| crystal | space group | case | method | remark | density of states within about 0.4 eV of the Fermi level [states/eV per atom] |
|---|---|---|---|---|---|
| LaNiRuGe2 | I-4m2 | neutral Ge-on-Ni antisite, 25-atom cell | PBEsol | - | 0.682 |
| ZrSi2 | C2/c | Zn substituting for Si (next to 2 Si and 6 Zr), 1 in 20 | r2SCAN | - | 0.196 |
| Hf4ZnInC2 | P-6m2 | substitutional Cd on the In site, 1 in 4 | HSE06 | - | 0.381 |
| Mg2RuSn | P63/mmc | neutral Mg-on-Ru antisite, 32-atom cell | r2SCAN | doubtful: the average over energy may be far from the value at the Fermi level itself, and can even change the other way | 0.508 |